Calculated properties

Within DFT (PBEsol), a neutral Ga-on-Ag antisite in La2AgGa2 in C2/m, monoclinic (periodic cell with 30 atoms) is found to have a mean outward shift of the defect site's first shell of neighbours of -0.013 Å and a largest shift of a host atom of 0.071 Å.